DFT results

At the B2GP-PLYP-D3(BJ)//ωB97X-D3(BJ) level, the gas-phase dissociative electron attachment e⁻ + Sn(OH)(Me-amd) → Sn(OH) + Me-amd⁻ (Me-amd: N,N'-dimethylacetamidinato) (remark: not checked against measurements) shows a thermochemical threshold energy at 0 K of 1.89 eV.

At the PBE0-D3(BJ)//ωB97X-D3(BJ) level, the dissociative attachment of a free electron to SnClI (gas phase, products SnI⁻ and Cl) (remark: not checked against measurements) shows a thermochemical threshold energy at 0 K of 2.29 eV.